Calculated properties

Calculations on In1 Pt5 (space group P-62m) (under biaxial strain of +0.8% in the (0001) plane) with r²SCAN+SOC yield a density of electronic states g(E) within roughly 0.2 eV on either side of the Fermi level of 0.902 states/eV per atom, an energy relative to the unstrained structure of 1.690 meV atom⁻¹ and an average in-plane stress (tensile positive) of 2.096 GPa.

Calculations on tungsten disulphide (WS2) (space group P63mc) (same cell size and shape as SnS2) with rVV10 yield a density of electronic states g(E) within roughly 0.2 eV on either side of the Fermi level of 0.796 states/eV per atom.

With mBEEF, we obtain for Ir3 Mg1 Nb2 (space group P4/mmm) a density of electronic states g(E) within roughly 0.2 eV on either side of the Fermi level of 0.729 states/eV per atom.

With r2SCAN, we obtain for C40 vanadium disilicide a density of electronic states g(E) within roughly 0.2 eV on either side of the Fermi level of 0.541 states/eV per atom.

With LDA, we obtain for Cu1 In5 (space group P4/mmm) a density of electronic states g(E) within roughly 0.2 eV on either side of the Fermi level of 0.427 states/eV per atom.

With LDA, we obtain for Ba2 Cu1 (space group Amm2) a density of electronic states g(E) within roughly 0.2 eV on either side of the Fermi level of 0.960 states/eV per atom and a Fermi-surface average of vF of 3.036 10⁵ m/s.

Calculations on Ir1 Y1 (space group P63/mmc) with HISS (remark: doubtful: it relaxed to a cell whose proportions differ from the given one's by over 8%) yield a density of electronic states g(E) within roughly 0.2 eV on either side of the Fermi level of 0.402 states/eV per atom and a Fermi-surface average of vF of 4.108 10⁵ m/s.

With HSE06, we obtain for Ge2 Mg1 Ru2 (space group I4/mmm) a density of electronic states g(E) within roughly 0.2 eV on either side of the Fermi level of 0.124 states/eV per atom, a GH of 40.17 GPa, an aggregate Young's modulus Y (VRH) of 110.3 GPa, a C11 of 206.2 GPa, a C12 of 132.9 GPa and a C13 of 104.0 GPa.

Calculations on Pd1 Pt1 Zr4 (space group P4/mmm) with HSE06 yield a density of electronic states g(E) within roughly 0.2 eV on either side of the Fermi level of 0.454 states/eV per atom, a GH of 55.19 GPa, an aggregate Young's modulus Y (VRH) of 146.0 GPa, a C11 of 228.0 GPa, a C12 of 98.27 GPa and a C13 of 110.2 GPa.

With r2SCAN, we obtain for CrB-type yttrium monosilicide (uniaxially strained by -3% along [010]) a density of electronic states g(E) within roughly 0.2 eV on either side of the Fermi level of 0.472 states/eV per atom, a Fermi-surface average of vF of 4.782 10⁵ m/s, an energy relative to the unstrained structure of 13.04 meV atom⁻¹ and a uniaxial tensile stress (negative in compression) of -6.555 GPa.

With BLYP, we obtain for Au1 Mg1 Se4 Zn2 (space group I-42m) (under biaxial strain of -1.2% in the (001) plane) a density of electronic states g(E) within roughly 0.2 eV on either side of the Fermi level of 0.673 states/eV per atom, an energy relative to the unstrained structure of 0.568 meV atom⁻¹ and an average in-plane stress (tensile positive) of -0.507 GPa.

Calculations on Cu1 Ga1 Mg1 Rh1 (space group Pmmm) with optB86b-vdW yield a density of electronic states g(E) within roughly 0.2 eV on either side of the Fermi level of 0.468 states/eV per atom and a Fermi-surface average of vF of 5.639 10⁵ m/s.

Calculations on Au1 Cu1 Ge2 Sr1 (space group I-4m2) (+2.25% equibiaxial strain in (001), other strain components zero) with MS-B86bl yield a density of electronic states g(E) within roughly 0.2 eV on either side of the Fermi level of 0.326 states/eV per atom, an energy relative to the unstrained structure of 8.454 meV atom⁻¹ and an average in-plane stress (tensile positive) of 3.213 GPa.

With PBEsol, we obtain for L12 Pt3Sn (space group Pm-3m) a density of electronic states g(E) within roughly 0.2 eV on either side of the Fermi level of 0.309 states/eV per atom and a Fermi-surface average of vF of 3.112 10⁵ m/s.

Calculations on As1 Bi1 Lu4 P1 Sb1 (space group P2/m) with rev-vdW-DF2 yield a density of electronic states g(E) within roughly 0.2 eV on either side of the Fermi level of 0.172 states/eV per atom.

With PBEsol+SOC, we obtain for Hf3TaP4 (space group P3m1) a density of electronic states g(E) within roughly 0.2 eV on either side of the Fermi level of 0.341 states/eV per atom.

With AM05, we obtain for As1 Nb1 Si3 Ta1 (space group Cm) (same cell size and shape as TaNbAsP3) a density of electronic states g(E) within roughly 0.2 eV on either side of the Fermi level of 0.753 states/eV per atom.

Calculations on Ag1 Cu2 Pd3 (space group P-3m1) (under +3.6% shear between [11-20] and [0001]) with r²SCAN+SOC yield a density of electronic states g(E) within roughly 0.2 eV on either side of the Fermi level of 0.449 states/eV per atom.

Calculations on Ir2NiGa (space group P4/mmm) with WC yield a density of electronic states g(E) within roughly 0.2 eV on either side of the Fermi level of 0.766 states/eV per atom and a Fermi-surface average of vF of 3.392 10⁵ m/s.

Calculations on Ir2 La1 Nb1 Ta1 (space group I-4m2) with PBEsol yield a density of electronic states g(E) within roughly 0.2 eV on either side of the Fermi level of 0.645 states/eV per atom, a GH of 55.04 GPa, an aggregate Young's modulus Y (VRH) of 148.6 GPa, a C11 of 254.2 GPa, a C12 of 136.3 GPa and a C13 of 125.1 GPa.

Calculations on Hg2 Pb1 Se1 Te2 (space group P3m1) with HSE06 yield a density of electronic states g(E) within roughly 0.2 eV on either side of the Fermi level of 0.205 states/eV per atom.

Calculations on YScCuAg (space group F-43m) (on the lattice of YScAuAg) with LDA (VWN) yield a density of electronic states g(E) within roughly 0.2 eV on either side of the Fermi level of 0.717 states/eV per atom and a Fermi-surface average of vF of 4.254 10⁵ m/s.

With r²SCAN+D3(BJ)+SOC, we obtain for VSTe (space group P-6m2) a density of electronic states g(E) within roughly 0.2 eV on either side of the Fermi level of 0.364 states/eV per atom, a largest local magnetic moment (spin contribution) of 1.266 μB and a magnitude of the largest atomic orbital magnetic moment of 0.012 μB.

Calculations on Hf5 O3 Zr1 (space group P31m) with optB88-vdW yield a density of electronic states g(E) within roughly 0.2 eV on either side of the Fermi level of 0.252 states/eV per atom.

Calculations on PtRh2Ga (space group Cmmm) with r²SCAN+SOC yield a density of electronic states g(E) within roughly 0.2 eV on either side of the Fermi level of 0.737 states/eV per atom and a Fermi-surface average of vF of 4.644 10⁵ m/s.

With WC, we obtain for Ag1 Cu1 (space group R-3m) (same cell size and shape as PtCu) a density of electronic states g(E) within roughly 0.2 eV on either side of the Fermi level of 0.269 states/eV per atom, a Fermi-surface average of vF of 12.71 10⁵ m/s, a polarization-averaged intraband plasma energy of 9.242 eV, an intraband plasma frequency ωp (E ∥ ab) of 9.288 eV, a c-axis Drude plasma frequency of 9.149 eV and an orientationally averaged ρλ figure of merit of 7.461 10⁻¹⁶ Ω m².

Calculations on C1 Mo3 N1 Ti1 (space group Imm2) with rev-vdW-DF2 yield a density of electronic states g(E) within roughly 0.2 eV on either side of the Fermi level of 0.499 states/eV per atom.

With WC, we obtain for Au1 Cu2 Zn1 (space group P4/mmm) a density of electronic states g(E) within roughly 0.2 eV on either side of the Fermi level of 0.307 states/eV per atom and a Fermi-surface average of vF of 9.840 10⁵ m/s.

With PBEsol+SOC, we obtain for Mg3 Mn1 Y2 (space group P4/mmm) a density of electronic states g(E) within roughly 0.2 eV on either side of the Fermi level of 0.980 states/eV per atom, a largest local magnetic moment (spin contribution) of 3.618 μB and a magnitude of the largest atomic orbital magnetic moment of 0.020 μB.

With r2SCAN, we obtain for Nb1 Si1 W1 (space group Fmmm) (same cell size and shape as HfWSi) a density of electronic states g(E) within roughly 0.2 eV on either side of the Fermi level of 0.775 states/eV per atom, a polarization-averaged intraband plasma energy of 4.108 eV and an orientationally averaged ρλ figure of merit of 11.85 10⁻¹⁶ Ω m².

With r²SCAN+SOC, we obtain for Au1 V1 (space group P4/mmm) a density of electronic states g(E) within roughly 0.2 eV on either side of the Fermi level of 1.146 states/eV per atom, a Fermi-surface average of vF of 3.591 10⁵ m/s, a polarization-averaged intraband plasma energy of 5.622 eV, an intraband plasma frequency ωp (E ∥ ab) of 5.920 eV, a c-axis Drude plasma frequency of 4.974 eV and an orientationally averaged ρλ figure of merit of 6.692 10⁻¹⁶ Ω m².

Calculations on Ca1 Ni1 Zn1 (space group Imma) with HSEsol yield a density of electronic states g(E) within roughly 0.2 eV on either side of the Fermi level of 0.480 states/eV per atom.